Simulation summary

Pd3Te4 (C2/m)
functional: optB86b-vdW
volume: 23.4 Å^3/atom

Fe7Mn2 (P-3m1)
functional: PBEsol+DMFT at 600 K with a fixed double counting, paramagnetic
band gap of the paramagnetic state from DMFT: 0.0 eV
largest instantaneous local magnetic moment along one axis from DMFT: 3.38 Bohr magnetons
largest PM-state long-lived site magnetic moment along one axis calculated with DMFT: 3.08 Bohr magnetons

C9H11O2N3S (Cc)
functional: r2SCAN+D4
crystallographic density D_x: 1.54 g/cm³
formation energy with respect to competing phases: 221 meV per atom

Co4Mn3Si (Im-3m)
functional: r²SCAN
volume: 11.2 Å^3/atom

MoPt (Pmma)
functional: r²SCAN
formation energy from the elements: -0.35 eV per atom

CrGe (P213)
functional: r²SCAN
net magnetization: 0.00 μ_B/atom

Magnéli phase V5O9
functional: r2SCAN+U+rVV10
formation energy from the elements: -2.50 eV per atom
measured: formation enthalpy -3380.4 kJ/mol (298 K)

layered perovskite MoSr2O4 (I4/mmm)
functional: r²SCAN
bulk modulus B: 145 GPa